ordered Hf₀.₂₅Zr₀.₇₅S₂ (P2/m) by r²SCAN+D3(BJ) => hole eff. mass (directional harmonic avg.) 0.790 mₑ
ordered ZnS₀.₂₅Se₀.₂₅Te₀.₅ (R3m), substitutional Al on the Zn site (next to 3 S and 1 Te), 1 of 16 replaced by DFT (LDA) => calculated energy separation between the highest filled and lowest empty states 0.000 eV
CsHSe (P2₁/m) by DFT-r2SCAN => hole eff. mass (directional harmonic avg.) 1.038 mₑ
PtSnSe, (100) film, about 9 Å thick, with Ge for the outermost Sn by DFT-r2SCAN => E_vac − E_CBM 4.81 eV